Compound; Space group; Case; Functional; Remark; Result
FeAl; Pm-3m; (110) surface, 8.3 Å film; DFT-LDA; doubtful: it includes the strain energy of another functional's geometry; surface energy 2.52 J m-2
LaSc7; P-6m2; -; DFT (PBEsol); -; average volume per atom 24.9 Å³ per atom
In₂GaPAs₂(11-20) slab; P3m1; thickness t = 4.2 Å; hybrid DFT (HSE06); -; electron affinity (EA) 3.32 eV
ordered Ga₀.₂₅Al₀.₇₅As(010) slab; Cm; thickness t = 4.0 Å; HSE06@PBE; -; electron affinity (EA) 3.41 eV
PbLi2Sn; Fm-3m; (110) surface, 7.4 Å film; DFT (PBE); -; surface energy 0.47 J m-2
ordered GaTa₀.₇₅Nb₀.₂₅O₄; I-42m; -; DFT (r2SCAN); -; average volume per atom 12.1 Å³ per atom
ordered In₀.₅Ga₀.₅P₀.₅Sb₀.₅(11-20) slab; R3m; thickness t = 8.4 Å; DFT (PBEsol); -; surface energy 0.32 J m-2
GaAl₅P₄Sb₂; Cm; -; HSEsol; -; "calculated largest energy gap near the Fermi level 0.995 eV; calculated ε(lowest unoccupied) − ε(highest occupied) 0.995 eV"